DFT results

| formula | space group | case | functional | result |
|---|---|---|---|---|
| hexagonal MoWS2Se2 | P-6m2 | -2% uniaxial strain along [1-100] | GFN1-xTB (tight binding) | lowest Γ-point phonon frequency excluding acoustic modes (imaginary reported as negative) 19.92 cm^-1 |
| orthorhombic PbGe2Te3 | Immm | - | vdW-DF-cx | formation energy per atom -0.21 eV per atom |
| rhombohedral VGa2Ni3O8 | R-3m | - | PBE+U | average volume per atom 10.5 Å³/atom |
| rhombohedral PbZnCl6 | R-3 | - | PBE | electron effective mass m* 0.57 m0 |